Computed values

Ho2Ni2Pb (Cmmm) by r2SCAN meta-GGA => bulk modulus K 85 GPa
VCo (Pm-3m), no spin by r2SCAN meta-GGA => calculated bandgap 0.00 eV